Simulation summary

Within r2SCAN+rVV10, atomic O adsorbed on clean Re(0001) (coverage 0.95 per nm²) is found to have a shortest bond length between an O atom of the adsorbate and an Re atom of the surface of 2.01 Å.